Computed values

r2SCAN meta-GGA run on In31MoO32 [I4mm, No. 107] finished: shear modulus = 27 GPa, E-modulus = 74 GPa